Calculated properties

TaNbGe (space group Pnma), (001) surface, 4.2 Å film
functional: r²SCAN
work function: 4.49 eV

AuInSb (space group P3m1), (11-20) facet, film 10.1 angstroms in thickness
functional: GGA-PBEsol
work function: 4.49 eV

KYTe2 (space group R-3m), (10-10) surface, 10.2 Å film
functional: DFT-LDA
work function: 3.59 eV

ZrTa2C3 (space group I4/mmm), (001) facet, film 6.8 angstroms in thickness
functional: r²SCAN
work function: 3.56 eV

SnSi3CGe3 (space group Amm2), (010) facet, film 8.2 angstroms in thickness
functional: r²SCAN
work function: 4.77 eV

CdO, (10-10) film, about 13 Å thick, with S for the outermost O
functional: optB86b-vdW
work function: 5.62 eV

Ba2PtAs2 (space group C2/m), (010) facet, film 8.5 angstroms in thickness
functional: r²SCAN
work function: 2.82 eV

Sc3NiAl5 (space group P-62m), (10-10) facet, film 17.3 angstroms in thickness
functional: r²SCAN
work function: 3.84 eV

Pt5Ge2 (space group C2/c), (110) facet, film 9.9 angstroms in thickness
functional: HISS
work function: 5.39 eV

Zr2NbPd (space group P4/mmm), (110) facet, film 4.7 angstroms in thickness
functional: HISS
work function: 3.79 eV

Zr6PdTe2 (space group P-62m), (10-10) facet, film 20.0 angstroms in thickness
functional: r²SCAN
work function: 3.69 eV

TaCrAlC (space group P-6m2), (11-20) facet, film 7.4 angstroms in thickness
functional: r²SCAN
work function: 3.93 eV